First-principles data

In the lab, CaO (Fm-3m) shows an electron affinity of 1 eV.
Q: What does PBE give for the (110) surface plane of lime (CaO) (film thickness 8.6 Å)?
A: The E_vac − E_CBM is 1.56 eV.

Task: estimate the PBEsol result for PbCdTe2 (11-20) (R-3m) (film thickness 6.6 Å).
Answer: E_vac − E_CBM 4.55 eV

Task: estimate the PBE+D3(BJ) result for a sheet of CrI2 (Cmc21) (2 layers).
Answer: E_vac − E_CBM 4.31 eV

Q: What does PBE give for SrIn2P2 (11-20) (P63/mmc) (film thickness 4.1 Å)?
A: The E_vac − E_CBM is 2.98 eV.

Q: What does PBE0@PBE give for wurtzite SiGe (10-10) (6.8 Å film with H-terminated surfaces)?
A: The E_vac − E_CBM is 2.95 eV.

When AlN (wurtzite, P63mc) is measured, the electron affinity is 1.9 eV (298 K).
Q: What does vdW-DF-cx give for the (10-10) surface of wurtzite AlN (P63mc) (16.2 Å film)?
A: The E_vac − E_CBM is 2.86 eV.

Task: estimate the HSE06@PBE result for In2Al3P5 (100) (Imm2) (film thickness 6.0 Å).
Answer: E_vac − E_CBM 4.75 eV

In the lab, CdS (P63mc) shows an electron affinity of 4.5 eV.
Task: estimate the PBE result for zinc-blende CdS (110) (F-43m) (film thickness 4.1 Å).
Answer: E_vac − E_CBM 3.94 eV